DFT results

Co adatom on Cu(111) by DFT (PBEsol) (remark: the same calculation in r2SCAN+rVV10 missed its lab check on barriers) => hopping barrier along the easiest diffusion direction 0.050 eV